First-principles data

## (H3O)Fe(AsF6)2F (Pnma, #62)
HSE06 results
computed energy band gap: 3.29 eV